rev-vdW-DF2 run on bare Cu(100), ordered monolayer of the amine C6H7N (R-NH2 → RNH2*, R = phenyl), 4.51 molecules per nm², 2 per cell (remark: this kind of calculation missed its lab check; such tilts were far too large; not every molecule is bonded to the surface) finished: mean tilt of the tails from the surface normal = 48.5 degrees